First-principles data

At the HSE06 on r²SCAN+rVV10 geometries level, polar o-Hf0.5Zr0.5O2 with 6.25% of the cations replaced by Lu and 1.56% of the O sites left vacant as compensation (stress-free, one quasi-random Hf15Zr15Lu2O63 cell, uniform polarization reversal through the tetragonal structure) shows a calculated energy gap (at the transition state) of 5.4 eV.
According to DFT-r2SCAN, polar orthorhombic (Pca21) Hf0.5Zr0.5O2 with Ge on 6.25% of the cation sites ((001) film at 0% biaxial strain, one quasi-random Hf15Zr15Ge2O64 cell) (remark: not checked against measurements) has a calculated energy gap (counting any defect levels) of 4.4 eV.
At the DFT-HSE06 level, Li-Si co-doped wurtzite GaN with 12.5% Li and 25% Si on the cation sites (stress-free, one quasi-random Ga30Si12Li6N48 cell) (remark: this method missed its lab check) shows a calculated energy gap (counting any defect levels) of 2.7 eV.
At the optB86b-vdW level, a parallel bilayer of WSe2 in AbA BcB stacking (at +2% biaxial strain, sites lettered from the bottom, anions in capitals) (remark: not checked against measurements) shows a calculated energy gap of 1.1 eV.
According to DFT (LDA), h-BN-like GaN with 25% Dy substitution on the cation sublattice, layers constrained to be planar (stress-free, one quasi-random Ga36Dy12N48 cell) (remark: the same calculation in HSE06 missed its lab check; 4f levels left out) has a calculated energy gap (counting any defect levels) of 1.2 eV.
According to HSE06 on r²SCAN+rVV10 geometries, wurtzite Al0.67Sc0.33N with Gd on 16.7% of the cation sites (stress-free, one quasi-random Al24Sc16Gd8N48 cell, lowest unconstrained path found for polarization reversal in 48 formula units) (remark: 4f levels left out) has a calculated energy gap (at the transition state) of 3.1 eV.
According to HSE06 on r²SCAN+rVV10 geometries, polar orthorhombic (Pca21) ZrO2 with Te on 3.12% of the cation sites (stress-free, one quasi-random Zr31TeO64 cell, uniform polarization reversal with oxygen crossing the cation planes, through Pbcm) has a calculated energy gap (at the transition state) of 4.5 eV.
According to DD-PBE0 on r²SCAN+rVV10 geometries, Mg/F co-substituted rutile TiO2 (1 Ti-site Mg and 2 O-site F per 16 f.u.) (lowest arrangement found, stress-free, space group C2/m) (remark: not checked against measurements) has a calculated energy gap of 3.3 eV.
According to DFT-r2SCAN, monoclinic (P21/c) HfO2 with Si on 3.12% of the cation sites and Sn on 3.12% of the cation sites (stress-free, one quasi-random Hf30SiSnO64 cell) (remark: not checked against measurements) has a calculated energy gap (counting any defect levels) of 4.3 eV.
At the HSE06 on r²SCAN+rVV10 geometries level, polar o-ZrO2 with 6.25% of the cations replaced by Y and 1.56% of the O sites left vacant as compensation ((111) film at 0% biaxial strain, one quasi-random Zr30Y2O63 cell, uniform polarization reversal with the polar and spacer layers swapping roles) shows a calculated energy gap (at the transition state) of 5.1 eV.
At the DD-PBE0 on r²SCAN+rVV10 geometries level, perovskite ErLaO3 (remark: 4f levels left out) shows a calculated energy gap of 6.8 eV.
According to HSE06 on r²SCAN+rVV10 geometries, perovskite SrTiO3 with 1 Ga for Ti and 1 interstitial H in 8 formula units (lowest arrangement found, stress-free, space group Pm) (remark: not checked against measurements; its symmetry isn't settled) has a calculated energy gap of 3.4 eV.